Simulation summary

Nb2TaMo3 in P2/m / DFT (LDA) / density of states within about 0.2 eV of the Fermi level 0.653 states/eV per atom
YbCu2Si2 in I4/mmm / r2SCAN+rVV10 (remark: doubtful: the average over energy may be far from the value at the Fermi level itself, and can even change the other way) / density of states within about 0.2 eV of the Fermi level 1.135 states/eV per atom
ScCo3B2 in P6/mmm, +3% uniaxial deformation along [11-20], cell otherwise fixed / DFT (LDA) / density of states within about 0.2 eV of the Fermi level 0.503 states/eV per atom / energy relative to the unstrained cell 11.32 meV/atom / uniaxial stress, positive in tension 12.09 GPa
TiPd2Sn in P4/mmm / HISS / density of states within about 0.2 eV of the Fermi level 0.286 states/eV per atom / mean Fermi velocity 6.187 10⁵ m/s
BaVO2H in P4/mmm / DFT (r2SCAN) / density of states within about 0.2 eV of the Fermi level 0.336 states/eV per atom / spin polarisation near the Fermi level 100 % / largest spin moment on one atom 1.582 μB
SrLaAu2P2 in P-3m1, -3.6% uniaxial deformation along [11-20], cell otherwise fixed / DFT (LDA) / density of states within about 0.2 eV of the Fermi level 0.365 states/eV per atom
AuPd4In in P3m1 / DFT (LDA) / density of states within about 0.2 eV of the Fermi level 1.011 states/eV per atom
Ca2Rh3Al in R-3m / hybrid DFT (HSE06) / density of states within about 0.2 eV of the Fermi level 0.352 states/eV per atom
BaRuIrAs2 in I-4m2 / DFT (LDA) / density of states within about 0.2 eV of the Fermi level 0.479 states/eV per atom
MoRh2Zn in I4/mmm, lattice parameters set to TaRh2Zn values / DFT-PBEsol / density of states within about 0.2 eV of the Fermi level 0.950 states/eV per atom / mean Fermi velocity 2.834 10⁵ m/s / Drude plasma energy (mean over directions) 4.209 eV / Drude plasma energy (in the basal plane) 3.580 eV / Drude plasma energy (along c) 5.245 eV / resistivity times mean free path, ρλ (mean over directions) 9.876 10⁻¹⁶ Ω m²
PdCuZnAl in P4mm / hybrid DFT (HSE06) / density of states within about 0.2 eV of the Fermi level 0.228 states/eV per atom / mean Fermi velocity 11.92 10⁵ m/s
YCrSi in P4/nmm / hybrid DFT (HSE06) (remark: not the ground state; doubtful) / density of states within about 0.2 eV of the Fermi level 0.813 states/eV per atom / elastic constant C11 105.1 GPa / elastic constant C12 168.6 GPa / elastic constant C13 66.02 GPa / elastic constant C33 158.4 GPa / elastic constant C44 70.09 GPa